## hexagonal Ce2NBr in P63/mmc
hybrid DFT (HSE06) results
computed energy band gap: 0.0 eV